First-principles data

formula; system; theory; remark; result
clean Ru(0001); "Cl atom (bonded to 3 Ru of the surface; one of 2 alike) of reacted InCl3 (split into ClIn (on Ru) and 2 × Cl (on Ru)), areal coverage of 0.99 per square nanometer"; RPBE ΔSCF on r2SCAN+rVV10 geometries; "its lab check passed, but had no case like this; other products may be lower"; EB(Cl 2p3/2) (EF = 0, calibrated to one experimental line) 198.92 eV
α-cristobalite SiO2(101) with 4.9 single silanols per nm²; "Cl atom (in ClH2OSi; bonded to Si) of the adsorbed product of the step O-SiHCl2* + H2O → O-SiHCl(OH)* + HCl (earlier: SiHCl3 binds at O-H and loses Cl as HCl), coverage 0.61 per nm²"; HSE06 ΔSCF on r2SCAN+rVV10 geometries; "its lab check passed, but had no case like this; the product may have lower forms"; Cl 2p3/2 binding energy (referenced to the vacuum level of the adsorbate-free surface, calibrated to one measured line) 205.78 eV
clean Mo(110); "Cl atom (in Cl3Mo; bonded to Mo, and to 3 Mo of the surface) of the adsorbed product of the step MoCl4* → MoCl3* + Cl* (earlier: MoCl5 dissociates at its bond to Cl), areal coverage of 0.89 per square nanometer"; r2SCAN ΔSCF on r2SCAN+rVV10 geometries; "its lab check passed, but had no case like this; the product may have lower forms"; EB(Cl 2p3/2) (EF = 0, calibrated to one experimental line) 199.56 eV
bare monoclinic HfO2(-111); Cl atom (bonded to Zr) of intact adsorbed ZrCl4, coverage 0.76 per nm²; HSE06 ΔSCF on r2SCAN+rVV10 geometries; "its lab check passed, but had no case like this; partly dissociated, with a bond stretched by over 18%"; Cl 2p3/2 binding energy (referenced to the vacuum level of the adsorbate-free surface, calibrated to one measured line) 203.83 eV